Simulation summary

HISS gives an O vacancy with added S near the interface of amorphous HfO2 on amorphous InGaZn4O7 (0.2 Å into the amorphous HfO2 from interface 1) (remark: one site in one model; a metastable level in HSE06; the defect moves or rebonds away from this site; includes a wider rearrangement of the stack; an unsure charge correction; its depth differs with its charge; the same calculation in HSE06 missed its lab check) a transition level above valence band of amorphous InGaZn4O7 (+5/+4) of 2.04 eV.